Computed values

amorphous InGaZnO4 (a-InGaZnO4), Zn atom (bonded to 4 O; 3.78 Å from the defect) at interstitial H (charge +1; as a hydroxyl; nearest metals Zn at 2.2 Å, In at 2.6 Å, Ga at 2.7 Å, In at 2.8 Å and Ga at 2.9 Å) by LAK on r2SCAN geometries (remark: such values missed their lab check; a learned potential made the glass) → quadrupole coupling C_Q of ⁶⁷Zn -13.3 MHz
a-In–Ga–Zn–O with cation ratio In:Ga:Zn = 1:1:2, Zn atom (bonded to 4 O at 1.94 to 2.09 Å), sample 2, generated by quenching, no defect introduced by LAK on r2SCAN geometries (remark: such values missed their lab check; a learned potential made the glass) → quadrupole coupling C_Q of ⁶⁷Zn 31.2 MHz